DFT results

Compound  Symmetry  System  Theory  Remark  Result  expt.
MnFe₂Ni₉  #164  -  r2SCAN  -  density of states within about 0.4 eV of the Fermi level 0.532 states/eV per atom; spin polarisation near the Fermi level -44.24 %; largest spin moment on one atom 3.593 μB  -
Hf2WTiO8  Cmm2  -  PBEsol  -  lattice constant a 6.675 Å; lattice constant b 6.751 Å; lattice constant c 6.187 Å; density 8.537 g/cm³; mean distance to the nearest neighbour 1.998 Å; shortest distance from Hf to its first shell of neighbours 2.048 Å  -
ordered SbCl₀.₅Br₂.₅  #38  -  PBE+D3(BJ)  doubtful  mean electron mass 1.42 electron masses  -
BiTeCl (bismuth tellurochloride)  -  isolated sheet, uniaxial strain of -0.8% parallel to the shortest primitive vector  PBEsol  doubtful  electron affinity 4.05 eV  -
Li2RhGa  F-43m  on the lattice of Li2AuGa  LDA  -  density of states within about 0.2 eV of the Fermi level 0.349 states/eV per atom; mean Fermi velocity 7.420 10⁵ m/s  -
ordered Sn₀.₅Si₀.₅O₂  #51  -  r2SCAN  -  lattice constant a 5.534 Å; lattice constant b 5.711 Å; lattice constant c 8.390 Å; density 2.640 g/cm³; mean distance to the nearest neighbour 1.705 Å; shortest distance from O to its first shell of neighbours 1.607 Å  -
ordered Hf₀.₅Ti₀.₅O₂  #4  uniaxially strained by -0.5% along [100]  PBE  -  lattice constant a 4.981 Å; lattice constant b 5.069 Å; lattice constant c 5.191 Å; density 7.458 g/cm³; mean distance to the nearest neighbour 1.993 Å; shortest distance from Ti to its first shell of neighbours 1.873 Å  unstrained Hf0.5Ti0.5O2 (Pbcn): density = 7.21 g/cm³
SnSi₆Ge₇  #146  under biaxial strain of -1.6% in the (0001) plane  PBEsol  doubtful  energy relative to the unstrained cell 6.840 meV/atom  -